compound, symmetry, case, functional, remark, computed band gap Eg [eV]
tetragonal Al2GaBN4, I-4, -2% biaxial strain in the (001) plane, SOGGA, -, 3.01
trigonal ordered Ti0.75Hf0.25Al2, P3m1, -, AM05, -, 0.00
MgPt2Al, I4/mmm, on the lattice of MgPt2In, GGA-PBEsol, -, 0.00
orthorhombic SBr, Aea2, at 6 GPa, DFT-LDA, -, 0.81
rhombohedral Cu2NiCa, R3m, -, AM05, -, 0.00
trigonal MgPb2S2Se, P-3m1, -, LDA (VWN), -, 0.29
La2Sc, Cmcm, -, HISS, doubtful: it relaxed to a cell whose proportions differ from the given one's by over 8%, 0.00
Ge5Si3, R3m, +1.2% uniaxial strain along [11-20], HSEsol, -, 0.86
In3AlPAs3, R3m, -, HSE06 hybrid DFT, -, 1.05
GePb2Te3, C2/m, on the lattice of GeSn2Te3, GGA-PBEsol, -, 0.42
As3SbSe2Te4, R3m, -, evGW0@r²SCAN, doubtful, 0.35
orthorhombic ordered Sc2In0.5Al0.5, Amm2, -, r2SCAN meta-GGA, -, 0.00
LaYOs2Ge2Si4, Amm2, -, HSE06 hybrid DFT, -, 0.00
tetragonal Al2Zn5S8, I-4m2, -, DFT-LDA, -, 2.09
InGaCdO4, R3m, -, mBEEF, -, 1.32
trigonal AlIn2P3, P-3m1, -2% biaxial strain in the (0001) plane, vdW-DF3-opt2, -, 0.00